{"formula": "Pt-Cu-Zn compound Pt2CuZn", "sg": "#225", "xc": "DFT (PBEsol)", "electron-phonon resistivity ρe-ph at room temperature in the lowest-resistivity direction (SOC included) [μΩ·cm]": 3.03, "anisotropy of the resistivity tensor (largest/smallest eigenvalue) with spin-orbit effects": 1, "Ziman electron-phonon resistivity at 77 K with SOC [μΩ·cm]": 0.58, "temperature coefficient of the phonon-limited resistivity at room temperature with spin-orbit coupling [% per K]": 0.351, "electron transport lifetime τtr at room temperature (Drude model, SOC included) [fs]": 54.6, "unscreened plasma energy ħω_p (PBEsol, spin-orbit interaction included) [eV]": 5.43}
{"formula": "La4BC5", "sg": "#65", "xc": "DFT (r2SCAN)", "calculated density [g cm⁻³]": 6.07, "E_coh per atom [eV/atom]": 6.34, "electronic density of states at the Fermi level N(EF) [per eV per atom]": 0.26}
{"formula": "Sr2NI", "sg": "#166", "xc": "HSE06+D3", "calculated min. direct gap [eV]": 2.81, "calculated density [g cm⁻³]": 5.16, "E_compound − E_competing phases [meV per atom]": -101}
{"formula": "Mg2SbI", "sg": "P-3m1", "xc": "hybrid DFT (HSE06)", "calculated min. direct gap [eV]": 2.40}
{"formula": "CuAsTe", "sg": "#62", "xc": "DFT (r2SCAN)", "net spin moment [Bohr magnetons per atom]": 0.0}
{"formula": "LaPtH4 (lanthanum platinum hydride)", "sg": "#71", "xc": "r²SCAN+rVV10", "cell volume per atom [Å³ per atom]": 11}
{"formula": "Ag2HgSeBr2", "sg": "Cmc21", "xc": "r²SCAN+rVV10", "calculated min. direct gap [eV]": 1.70}
{"formula": "Sc2HfNi2Ge3 (scandium hafnium nickel germanide)", "sg": "#63", "xc": "DFT (r2SCAN)", "charge-current spin polarization Pj (majority spin positive) [%]": 0.0, "lowest Drude plasma frequency in any crystal direction [eV]": 2.72, "largest principal value of the plasma frequency tensor [eV]": 2.90, "ρ0λ [10⁻¹⁶ Ω m²]": 19.1, "(ρλ)_min (best transport axis) [10⁻¹⁶ Ω m²]": 16.3, "(ρλ)_max (worst axis) [10⁻¹⁶ Ω m²]": 22.2}
{"formula": "Li4FeSb2 (lithium iron antimonide)", "sg": "#28", "xc": "DFT (r2SCAN)", "largest local moment [μB]": 3.26, "saturation magnetization [T]": 0.00, "FM stabilisation energy against the most favourable competing order [meV per magnetic atom]": -80}
{"formula": "CuP2 (copper phosphide)", "sg": "#14", "xc": "DFT (r2SCAN)", "net spin moment [Bohr magnetons per atom]": 0.0}
{"formula": "CdSiP2", "sg": "#33", "xc": "DFT (r2SCAN)", "formation energy from the elements [eV/atom]": -0.3, "lab value": "CdSiP2 (I-42d): formation enthalpy -108.8 kJ/mol, or -0.2819 eV/atom"}
{"formula": "Ba2IrO4", "sg": "I4/mmm", "xc": "DFT (r2SCAN)", "lowest plasma energy Ep over electric-field directions [eV]": 0.26, "total solar absorptance of a smooth, flat surface [%]": 74, "visible light transmission (VLT) at 200 nm film thickness [%]": 17}
{"formula": "CsY3Zn4Se2 (cesium yttrium zinc selenide)", "sg": "#166", "xc": "DFT (r2SCAN)", "net spin moment [Bohr magnetons per atom]": 0.0}
{"formula": "CsBa(CO3)F", "sg": "#187", "xc": "DFT (r2SCAN)", "calculated energy gap [eV]": 4.8}
{"formula": "K2Zn(N3)4", "sg": "#121", "xc": "DFT (r2SCAN)", "electronic contribution to the dielectric constant from r2SCAN": 2.42}
{"formula": "Sr-Ga compound SrGa", "sg": "#194", "case": "no spin", "xc": "DFT (r2SCAN)", "formation energy from the elements [eV/atom]": -0.4}